First-principles data

* HF-induced splitting of the Si–N bond in a water-solvated silicon nitride cluster (Si(OH)3-NHSiF3), 3 additional explicit H₂O, etchant at 1 mol L⁻¹, associative reaction path: ωB97M-V/SMD//B3LYP-D4 (remark: this method missed its lab check; ωB97M-V's Si-N barriers are far below those from measured etch rates) Gibbs energy barrier at 25 °C (largest rise from the reactants or any minimum reached first) 56.6 kJ/mol, log10 of the Eyring rate per bond in s⁻¹ (25 °C, 1 mol/L of etchant) 2.9, log10 of the second-order Eyring rate constant per bond in L mol⁻¹ s⁻¹ (25 °C, dilute limit) 2.9
* the aqueous cleavage of the Si-N bond of Si(NH2)F2-NHSiH3 (a cluster model of silicon nitride) by OH⁻, 3 further explicit waters, etchant at 1 mol/L, associative path: PBE0-D3(BJ)/SMD//B3LYP-D4 (remark: this method missed its lab check; ωB97M-V's Si-N barriers are far below those from measured etch rates) Gibbs energy barrier at 25 °C (largest rise from the reactants or any minimum reached first) 48.6 kJ/mol, log10 of the Eyring rate per bond in s⁻¹ (25 °C, 1 mol/L of etchant) 4.3